DFT results

[r²SCAN] a-InGaZnO4 at a low density of 5.53 g/cm³, Ga atom (bonded to 5 O; 3.25 Å from the defect) at interstitial H (charge -1; as H on metal; nearest metals Zn at 1.6 Å, Zn at 2.0 Å, Zn at 2.6 Å, Ga at 3.1 Å and Ga at 3.2 Å) (remark: not checked against measurements; a learned potential made the glass; usually not the lowest form at this charge; without the cell's charged background, about 0.2 eV higher per unit of positive charge; with the core hole its sign may differ): initial-state ΔBE(Ga 1s) vs. the Ga mean in the defect-free film = -0.62 eV, defect-induced initial-state shift in the Ga 1s binding energy of the same atom = 0.02 eV
[r²SCAN] amorphous multicomponent oxide with In, Ga and Zn cations in a mole ratio of 2:1:1, Ga atom (bonded to 4 O; 3.55 Å from the defect) at an O vacancy holding one H (charge +1; as H on metal; the missing O was bonded to 2 In and 1 Ga; nearest metals In at 2.1 Å, In at 2.1 Å, Ga at 2.8 Å, Zn at 3.7 Å and Ga at 3.9 Å) (remark: not checked against measurements; a learned potential made the glass; includes a lasting rearrangement of the glass; without the cell's charged background, about 0.2 eV higher per unit of positive charge; with the core hole its sign may differ): initial-state ΔBE(Ga 1s) vs. the Ga mean in the defect-free film = 0.01 eV, defect-induced initial-state shift in the Ga 1s binding energy of the same atom = 0.12 eV
[r²SCAN] amorphous-phase Ga2O3, Ga atom (bonded to 4 O; 2.46 Å from the defect) at interstitial H (charge +1; as a hydroxyl; nearest metals Ga at 2.4 Å, Ga at 2.5 Å, Ga at 2.8 Å, Ga at 3.3 Å and Ga at 3.3 Å) (remark: not checked against measurements; a learned potential made the glass; includes a lasting rearrangement of the glass; without the cell's charged background, about 0.2 eV higher per unit of positive charge; with the core hole its sign may differ): initial-state ΔBE(Ga 1s) vs. the Ga mean in the defect-free film = 0.19 eV, defect-induced initial-state shift in the Ga 1s binding energy of the same atom = 0.39 eV
[r²SCAN] amorphous multicomponent oxide with In, Ga and Zn cations in a mole ratio of 4:2:3, Ga atom (bonded to 4 O; 3.45 Å from the defect) at an O vacancy (charge 0; the missing O was bonded to 1 In, 1 Ga and 1 Zn; nearest metals Ga at 1.5 Å, Zn at 1.6 Å, In at 2.1 Å, In at 3.2 Å and In at 3.4 Å) (remark: not checked against measurements; a learned potential made the glass; with the core hole its sign may differ): initial-state ΔBE(Ga 1s) vs. the Ga mean in the defect-free film = -0.27 eV, defect-induced initial-state shift in the Ga 1s binding energy of the same atom = 0.07 eV
[r²SCAN] amorphous multicomponent oxide with In, Ga and Zn cations in a mole ratio of 1:3:2, Ga atom (bonded to 4 O; 3.56 Å from the defect) at an O vacancy holding one H (charge +1; as H on metal; the missing O was bonded to 1 In, 1 Ga and 1 Zn; nearest metals Zn at 1.8 Å, In at 2.2 Å, Ga at 2.7 Å, Zn at 3.3 Å and Zn at 3.7 Å) (remark: not checked against measurements; a learned potential made the glass; without the cell's charged background, about 0.2 eV higher per unit of positive charge; with the core hole its sign may differ): initial-state ΔBE(Ga 1s) vs. the Ga mean in the defect-free film = -0.10 eV, defect-induced initial-state shift in the Ga 1s binding energy of the same atom = 0.02 eV